| Crystal | Space group | Method | Average electron effective mass [m_e] |
|---|---|---|---|
| cadmium aluminum gallium selenide (Cd₂AlGa₃Se₈) | #5 | DFT-LDA | 0.14 |